The reaction O-[C3H9Si]* + Ru(EtCp)2 → O-Ru(EtCp)* + [C3H9Si]EtCp (Ru(EtCp)2 = bis(ethylcyclopentadienyl)ruthenium) at a full inhibitor layer of (dimethylamino)trimethylsilane (bound by SiMe3(NMe2) + H* → SiC3H9* + C2H7N; 3.1 per nm²), less one molecule per cell, on hydroxylated monoclinic HfO2(-111), with 2.3 terminal OH and 2.3 bridging OH per nm² (1.31 nm² cell, gas at 10 Pa) was studied in transition-state theory on r2SCAN+rVV10 (remark: not checked against measurements; from a constrained structure, not a true saddle; the final products' energy is unknown; the reference layer relaxed to a lower form; with estimated vibrations), where its log10 of the net rate per site in s⁻¹ at 150 °C, ignoring competing reactions equals -47.9, its log10 of the net rate per site in s⁻¹ at 250 °C, ignoring competing reactions equals -39.0 and its log10 of the net rate per site in s⁻¹ at 350 °C, ignoring competing reactions equals -32.9.
Trihydrido(trimethylamine)aluminium adsorbed on a-SiO2 with a surface OH coverage of 4.1 per nm² (surface cell area 1.45 nm², p = 10 Pa) was studied in transition-state theory on HSE06-D3(BJ)//r2SCAN+rVV10 (remark: not checked against measurements; one patch of a glass that a learned potential made; the slab has a lower form), where its log10(equilibrium coverage) of the molecularly adsorbed species at 250 °C, as a fraction of sites and with reactions neglected equals -1.3.
The reaction Mo(CO)6 → Mo(CO)5* + CO* at a full inhibitor layer of iodoethane (bound by EtI → C2H5* + I*; 1.7 per nm²), less one molecule per cell, on bare TiN(100) (1.78 nm² cell, gas at 10 Pa) was studied in transition-state theory on rev-vdW-DF2//r2SCAN+rVV10 (remark: not checked against measurements; from a constrained structure, not a true saddle; its electronic state is in doubt; the product can fall back, so it assumes a further step that takes 1 s; with estimated vibrations), where its log10 of the net rate per site in s⁻¹ at 150 °C, ignoring competing reactions equals -6.6, its log10 of the net rate per site in s⁻¹ at 250 °C, ignoring competing reactions equals -8.3 and its log10 of the net rate per site in s⁻¹ at 350 °C, ignoring competing reactions equals -9.5.
The reaction [C4H9S]* + Ru(dmpd)2 → dmpd* + [C4H9S]Ru(dmpd) (Ru(dmpd)2 = bis(2,4-dimethylpentadienyl)ruthenium) at a full inhibitor layer of butanethiol (bound by BuSH → C4H9S* + ½ H2; 6.1 per nm²) on bare Cu(111) surface (surface cell area 1.48 nm², p = 10 Pa) was studied in transition-state theory on rev-vdW-DF2//r2SCAN+rVV10 (remark: not checked against measurements; a surface atom is drawn up, over an unknown barrier; an inhibitor lifts off the surface, over an unknown barrier; from a constrained structure, not a true saddle; includes a rearrangement of the surface; the final products' energy is unknown; with estimated vibrations), where its log10 of the net rate per site in s⁻¹ at 150 °C, ignoring competing reactions equals -37.8, its log10 of the net rate per site in s⁻¹ at 250 °C, ignoring competing reactions equals -30.7 and its log10 of the net rate per site in s⁻¹ at 350 °C, ignoring competing reactions equals -25.9.